First-principles data

Ga3AlP4 (#215), Pd interstitial, ordered alloy by DD-RSH-CAM -> minimum Pd–P interatomic distance in charge state 0 2.47 Å
monolayer MoS2, with one top S in 16 missing, etch step PF3(g) → F (on 2 Mo) + PF2 (near the surface, with no covalent bond to it) (PF3 breaking its P-F bond), 1.40 nm² cell by r2SCAN+rVV10 -> transition-state shift in the cell's outward dipole moment, referenced to the surface before the step 0.22 e Å, dipole change Δμ per cell along the outward surface normal (adsorbed-product state minus starting surface) 0.05 e Å
wurtzite AlN (#186), Si-for-Al substitution complexed with a B-for-Al substitution, charge -1, C1 symmetry, local vibrational mode: the 2nd highest of 4, mainly a stretch of N-B, in a phonon gap by PBEsol at r2SCAN's lattice (remark: its lab check passed, but had no case like this) -> harmonic vibrational frequency 609 cm⁻¹
monoclinic HfO2 (#14), H interstitial complexed with a W-for-Hf substitution, net magnetization 2 μB (q = +1), 1 μB (q = 0), metastable geometry for q = +1 by DFT-HSE06 (remark: a lower electronic state was found; such energies were too low in their lab check) -> vertical photoionisation energy for electron release from charge state 0 5.20 eV
rock-salt MgO, Zr-for-Mg substitution, defect charge +1, spin moment 1 μ_B, 1×10²⁰ defects per cm³, 300 K, BTE-RTA, phonon-electron scattering not included by PBEsol (partly with r2SCAN force constants) + T-matrix and Boltzmann transport (remark: the same calculation in r2SCAN missed its lab check on dopants that give free carriers; the defect's scattering is probably a little low; leaves out scattering by the defect's spin or reorientation; sensitive to a small gap between the defect's levels) -> frequency below which phonons carry 50% of the heat 6.1 THz, phonon mean free path ℓ at which the normalised accumulated κ is 50% 22 nm
aqueous-phase Ta–O bond scission in the Ta2O5 cluster model TaO(OH)2-OTaO(OH)2 by CH3COOH, 3 additional explicit H₂O, etchant at 1 mol L⁻¹, path starting with binding of the new group at the metal center by ωB97M-V/SMD//B3LYP-D4 (remark: this method missed its lab check; the metal has fewer neighbors than in many solids, so may react far more easily than its film; the metal may hold too few waters; ωB97M-V's barriers on metals are below measured ones; forms with a further bridge, which can be much lower, were left out) -> Gibbs free energy barrier at 25 °C (largest rise from the reactants or any preceding minimum) 53.4 kJ/mol, log₁₀(k_TST/s⁻¹) per bond (25 °C, [etchant] = 1 M) 3.4
H2O(ads) → OH(ads) + H(ads) on acetylacetonate-covered Ir(111) (3.1 ligands/nm²), 1.61 nm² cell, acac: acetylacetonate by rev-vdW-DF2 (remark: the layer has a lower arrangement that the search missed; the barrier may be too high, as the path starts above the reactants' lowest state; counts from the reactant's rearranged layer; the top may be too high, as its layer is in a higher form than the reactant's; the search may have missed a lower arrangement of the layer) -> oxygen-hydrogen distance in the activated complex (bond being broken) 1.42 Å, magnitude of the TS imaginary frequency with the slab atoms held fixed 1055 cm⁻¹, net Bader charge of the adsorbate at the transition state -0.22 e, ZPVE correction to the forward barrier height -0.20 eV
amorphous oxide with a metal composition of In:Ga:Zn = 2:1:1, metal atom (of those within 4 Å) whose 1s level changes most at an O vacancy (charge +2) by r2SCAN ΔSCF (remark: not checked against measurements; a learned potential made the glass; without the cell's charged background, about 0.2 eV higher per unit of positive charge; most sites include a lasting rearrangement of the glass) -> Ga 2p ⟨ΔE_b⟩ over 5 Ga sites (zero at the mean Ga binding energy of the film without defects) 0.39 eV, Ga 2p BE shift vs. the defect-free film's Ga mean (lowest of 5 Ga sites) -0.14 eV, Ga 2p binding energy minus its mean over Ga atoms in the defect-free film, highest of 5 sites where the atom in question is Ga 0.94 eV
amorphous oxide with a metal composition of In:Ga:Zn = 1:1:4, O atom (bonded to 1 In and 2 Zn; to 2 In and 2 Zn without the defect; 2.81 Å from the defect) at an O vacancy holding two H (charge +2; as one H on metal and a hydroxyl; the missing O was bonded to 2 In and 2 Zn; nearest metals In at 1.9 Å, Zn at 2.1 Å, Zn at 2.2 Å, Ga at 3.1 Å and In at 3.2 Å) by HSE06 on r2SCAN geometries (remark: such values missed their lab check; a learned potential made the glass) -> electric quadrupole coupling constant C_Q of the O-17 nucleus 3.96 MHz
a-InGaO (In:Ga = 1:2), metal atom (of those within 4 Å) whose 1s level changes most at an O vacancy (charge +2) by HSE06 ΔSCF on r2SCAN geometries (remark: not checked against measurements; a learned potential made the glass; without the cell's charged background, about 0.2 eV higher per unit of positive charge; some sites include a lasting rearrangement of the glass) -> Ga 2p ⟨ΔE_b⟩ over 21 Ga sites (zero at the mean Ga binding energy of the film without defects) 0.46 eV, Ga 2p BE shift vs. the defect-free film's Ga mean (lowest of 21 Ga sites) -0.42 eV, Ga 2p binding energy minus its mean over Ga atoms in the defect-free film, highest of 21 sites where the atom in question is Ga 1.20 eV, average Ga 2p binding energy shift of the 3 Ga atoms coordinated by 3 O, with respect to the Ga average in the defect-free film 1.14 eV, average Ga 2p binding energy shift of the 16 Ga atoms coordinated by 4 O, with respect to the Ga average in the defect-free film 0.35 eV, In 3d ⟨ΔE_b⟩ over 16 In sites (zero at the mean In binding energy of the film without defects) 0.27 eV
amorphous In-Ga-Zn oxide (In:Ga:Zn = 3:1:1), O atom (bonded to 3 In and 1 Zn; 2.51 Å from the defect) at an O vacancy with one H 2.2 Å away (charge -1; as H on metal; the missing O was bonded to 4 In; the metals nearest to the vacant site are In at 1.8 Å, In at 2.0 Å, In at 2.4 Å, In at 2.6 Å and In at 3.7 Å) by DFT-r2SCAN (remark: not checked against measurements; a learned potential made the glass; it may ionize in a larger cell; metals trap two of the electrons, and in HSE06 such forms are almost never as stable as charge +1; without the cell's charged background, about 0.2 eV higher per unit of positive charge; with the core hole its sign may differ) -> O 1s binding energy shift without final-state effects, relative to the O average in the defect-free film -0.25 eV, ΔE_B(O 1s, initial state) with respect to the same site in the defect-free cell -0.10 eV
amorphous In-Ga-Zn oxide (In:Ga:Zn = 1:3:2), H atom (of a hydroxyl; nearest O at 0.970 and 2.24 Å; its O has Zn at 2.00 Å (which has 4 O), Ga at 2.14 Å (5 O), In at 2.46 Å (6 O)) at interstitial H (charge -1; as a hydroxyl; nearest metals Zn at 2.7 Å, Ga at 2.7 Å, Ga at 2.9 Å, In at 2.9 Å and Ga at 3.2 Å) by HSE06 on r2SCAN geometries (remark: such values missed their lab check, which had only other elements; a learned potential made the glass; metals trap two of the electrons, and in HSE06 such forms are almost never as stable as charge +1) -> ²H quadrupolar coupling constant (C_Q) 0.287 MHz, asymmetry η_Q of the quadrupole coupling tensor 0.02
amorphous oxide with a metal composition of In:Ga:Zn = 1:1:2, O atom (bonded to 2 Ga and 1 Zn; 1.65 Å from the defect) at interstitial H (charge -1; as a hydroxyl; nearest metals Ga at 2.3 Å, Zn at 2.5 Å, Ga at 2.5 Å, Ga at 2.8 Å and Zn at 3.0 Å) by DFT-r2SCAN (remark: such values missed their lab check; a learned potential made the glass; metals trap two of the electrons, and in HSE06 such forms are almost never as stable as charge +1; includes a lasting rearrangement of the glass) -> electric quadrupole coupling constant C_Q of the O-17 nucleus 4.12 MHz, asymmetry η_Q of the quadrupole coupling tensor 0.68
wurtzite GaN (#186), P-for-N substitution complexed with a Mg-for-Ga substitution, charge 0, spin 1/2, about C3v symmetry, nucleus: Ga with 4 N at 1.94 to 1.95 Å, 4.6 Å from the atom with the most spin, mean of 6 alike by DD-PBE0 on HSE06 geometries (remark: the isotropic part lacks core polarization) -> isotropic hyperfine parameter a(⁶⁹Ga) -6.72 MHz, ⁶⁹Ga anisotropic hyperfine parameter b (A∥ = a + 2b) 0.87 MHz
beta-Ga2O3 (010) (clean surface), surface Ga atom (bonded to 3 O, and to O of the adsorbate; 0.2 Å below the adsorbate-free surface's top heavy atom) beside intact adsorbed MeOH, adsorbate coverage of 0.73 per nm² by HSE06 ΔSCF on r2SCAN+rVV10 geometries (remark: its lab check passed, but had no case like this; the surface is metastable, as it has a lower form) -> Ga 2p3/2 BE shift from the substrate signal -0.18 eV
P21/c monoclinic phase of ZrO2 with Zn dopants on 6.25% of cation sites and Mo co-dopants on 6.25%, zero external stress, random alloy modelled by one Zr28Zn2Mo2O64 SQS by DFT-PBEsol (remark: not checked against measurements) -> calculated VBM–CBM gap (counting any defect levels) 1.90 eV